Calculated properties

## cristobalite-type BPO4, ε_biax = +1.6% in the (001) plane, all other strains zero
GGA-PBEsol results
average distance from each atom to its closest neighbor: 1.480 angstrom
min. B–1NN distance: 1.468 angstrom
longest center-to-vertex distance in the B coordination polyhedron: 1.468 angstrom

## hexagonal MgC6 [No. 191], using the InC6 cell parameters
GGA-PBE results
average distance from each atom to its closest neighbor: 1.767 angstrom
Mg-site bond length averaged over the 30 nearest neighbours: 4.213 angstrom

## trigonal WVS3Se [No. 156], ε_biax = +1.6% in the (0001) plane, all other strains zero
PBE+D3(BJ) results
average distance from each atom to its closest neighbor: 2.406 angstrom
min. W–1NN distance: 2.423 angstrom
longest center-to-vertex distance in the W coordination polyhedron: 2.424 angstrom

## tetragonal LiSc2Ga2 [No. 127], ε_biax = +2.4% in the (100) plane, all other strains zero
r²SCAN results
average distance from each atom to its closest neighbor: 2.747 angstrom
min. Sc–1NN distance: 2.870 angstrom
longest center-to-vertex distance in the Sc coordination polyhedron: 3.681 angstrom

## MoS2, isolated sheet, in-plane strain: -1.2%, biaxial
GGA-PBE results
average distance from each atom to its closest neighbor: 2.404 angstrom
vertical height h between the lowest and highest atoms: 3.151 angstrom
min. S–1NN distance: 2.404 angstrom
longest center-to-vertex distance in the S coordination polyhedron: 2.404 angstrom

## InSb, using the GaSb cell parameters
GGA-PBE results
average distance from each atom to its closest neighbor: 2.689 angstrom
In-site bond length averaged over the 4 nearest neighbours: 2.689 angstrom

## trigonal CrTaS2Se2 [No. 156], ε_biax = +1.5% in the (0001) plane, all other strains zero
rev-vdW-DF2 results
average distance from each atom to its closest neighbor: 2.448 angstrom
min. Cr–1NN distance: 2.350 angstrom
longest center-to-vertex distance in the Cr coordination polyhedron: 2.473 angstrom

## monoclinic MnFePd [No. 8], using the MnFeNi cell parameters
GGA-PBE results
average distance from each atom to its closest neighbor: 2.376 angstrom
Pd-site bond length averaged over the 12 nearest neighbours: 2.541 angstrom

## monoclinic GeSi2N4 [No. 11], ε_biax = +1.6% in the (001) plane, all other strains zero
GGA-PBE results
average distance from each atom to its closest neighbor: 1.777 angstrom
min. Ge–1NN distance: 1.856 angstrom
longest center-to-vertex distance in the Ge coordination polyhedron: 1.892 angstrom

## Pt4Tl2Bi3Br3, isolated sheet
r²SCAN results
average distance from each atom to its closest neighbor: 2.714 angstrom
vertical height h between the lowest and highest atoms: 3.587 angstrom
a: 7.646 angstrom
b: 14.14 angstrom
Br-site bond length averaged over the 3 nearest neighbours: 2.712 angstrom

## tetragonal RuNbN2 [No. 141], using the TiNbN2 cell parameters
GGA-PBEsol results
average distance from each atom to its closest neighbor: 2.125 angstrom
Ru-site bond length averaged over the 6 nearest neighbours: 2.139 angstrom

## Ge5Si3 [Cm], -3% uniaxial strain along [010], other dimensions held
GGA-PBE results
average distance from each atom to its closest neighbor: 2.397 angstrom
min. Si–1NN distance: 2.362 angstrom
longest center-to-vertex distance in the Si coordination polyhedron: 2.446 angstrom

## orthorhombic ScNbO4 [No. 65], strained +2.4% in shear between [100] and [001]
r²SCAN results
average distance from each atom to its closest neighbor: 1.994 angstrom
min. Nb–1NN distance: 1.952 angstrom
longest center-to-vertex distance in the Nb coordination polyhedron: 2.021 angstrom

## PtNiCu2Al4 [Pmm2], +4.5% shear strain between [001] and [010]
GGA-PBE results
average distance from each atom to its closest neighbor: 2.550 angstrom
min. Pt–1NN distance: 2.592 angstrom
longest center-to-vertex distance in the Pt coordination polyhedron: 3.115 angstrom

## HfZrNbN3 [Imm2], +2.25% biaxial strain in the (100) plane, other dimensions held
GGA-PBE results
average distance from each atom to its closest neighbor: 2.267 angstrom
min. Zr–1NN distance: 2.292 angstrom
longest center-to-vertex distance in the Zr coordination polyhedron: 2.345 angstrom

## tetragonal NiIrGe [No. 129], using the RuIrGe cell parameters
GGA-PBEsol results
average distance from each atom to its closest neighbor: 2.458 angstrom
Ni-site bond length averaged over the 12 nearest neighbours: 2.654 angstrom

## Mn3Ir [P63/mmc], +3.6% shear strain between [1-100] and [0001]
GGA-PBE results
average distance from each atom to its closest neighbor: 2.444 angstrom
min. Ir–1NN distance: 2.530 angstrom
longest center-to-vertex distance in the Ir coordination polyhedron: 2.607 angstrom

## PtZrTiS6, sheet, +0.75% biaxial strain in its plane
r²SCAN results
average distance from each atom to its closest neighbor: 2.438 angstrom
vertical height h between the lowest and highest atoms: 2.820 angstrom
min. S–1NN distance: 2.419 angstrom
longest center-to-vertex distance in the S coordination polyhedron: 2.568 angstrom

## tetragonal ordered Cd0.5Zn0.5O [No. 115], +1.5% [100] uniaxial strain, lateral dimensions fixed
GGA-PBEsol results
average distance from each atom to its closest neighbor: 2.046 angstrom
min. Cd–1NN distance: 2.198 angstrom
longest center-to-vertex distance in the Cd coordination polyhedron: 2.200 angstrom

## Sn4S5Se3 [Cm], +3% uniaxial strain along [010], other dimensions held
PBE+D3(BJ) results
average distance from each atom to its closest neighbor: 2.615 angstrom
min. Sn–1NN distance: 2.579 angstrom
longest center-to-vertex distance in the Sn coordination polyhedron: 2.732 angstrom

## tetragonal TiTaO4 [No. 115], using the YTaO4 cell parameters
GGA-PBE results
average distance from each atom to its closest neighbor: 1.997 angstrom
Ti-site bond length averaged over the 4 nearest neighbours: 2.017 angstrom

## hexagonal WSeTe [No. 187], using the TiSeTe cell parameters
rev-vdW-DF2 results
average distance from each atom to its closest neighbor: 2.677 angstrom
W-site bond length averaged over the 6 nearest neighbours: 2.677 angstrom

## AgInFe2Te4 [I-42m], -0.75% biaxial strain in the (001) plane
GGA-PBEsol results
remark: doubtful: the cell may not be fully relaxed
average distance from each atom to its closest neighbor: 2.595 angstrom
min. Fe–1NN distance: 2.533 angstrom
longest center-to-vertex distance in the Fe coordination polyhedron: 2.537 angstrom

## B2 CoFe [No. 221], ε_biax = -3.6% in the (001) plane, all other strains zero
GGA-PBEsol results
average distance from each atom to its closest neighbor: 2.366 angstrom
min. Fe–1NN distance: 2.366 angstrom
longest center-to-vertex distance in the Fe coordination polyhedron: 2.366 angstrom

## rock-salt NaBr [Fm-3m], +3% uniaxial strain along [001], other dimensions held
GGA-PBE results
average distance from each atom to its closest neighbor: 3.011 angstrom
min. Na–1NN distance: 3.011 angstrom
longest center-to-vertex distance in the Na coordination polyhedron: 3.101 angstrom

## CaZn2As2 [P-3m1], on the lattice of SrZn2As2
GGA-PBE results
average distance from each atom to its closest neighbor: 2.689 angstrom
Ca-site bond length averaged over the 6 nearest neighbours: 3.123 angstrom

## WMoO6, sheet, +1% biaxial strain in its plane
r²SCAN results
average distance from each atom to its closest neighbor: 1.777 angstrom
vertical height h between the lowest and highest atoms: 6.280 angstrom
min. Mo–1NN distance: 1.669 angstrom
longest center-to-vertex distance in the Mo coordination polyhedron: 2.131 angstrom

## orthorhombic ordered PbTe0.5S0.5 [No. 46], using the Hg2TeS cell parameters
GGA-PBEsol results
average distance from each atom to its closest neighbor: 2.906 angstrom
Pb-site bond length averaged over the 2 nearest neighbours: 2.852 angstrom

## PbSO3 [P21/m], +2% uniaxial strain along [001], other dimensions held
GGA-PBEsol results
average distance from each atom to its closest neighbor: 1.749 angstrom
min. S–1NN distance: 1.538 angstrom
longest center-to-vertex distance in the S coordination polyhedron: 1.546 angstrom

## rhombohedral Tl3AsSe3 [No. 160], using the Tl3AsS3 cell parameters
r²SCAN results
average distance from each atom to its closest neighbor: 2.709 angstrom
mean first-shell distance at the Se site: 2.391 angstrom

## monoclinic HfGe2Si3N8 [No. 8], +2.4% [001] uniaxial strain, lateral dimensions fixed
GGA-PBEsol results
average distance from each atom to its closest neighbor: 1.877 angstrom
min. Hf–1NN distance: 2.070 angstrom
longest center-to-vertex distance in the Hf coordination polyhedron: 2.141 angstrom

## TaNbSi4 [P2], +2.25% shear strain between [001] and [100]
r²SCAN results
average distance from each atom to its closest neighbor: 2.563 angstrom
min. Si–1NN distance: 2.535 angstrom
longest center-to-vertex distance in the Si coordination polyhedron: 3.386 angstrom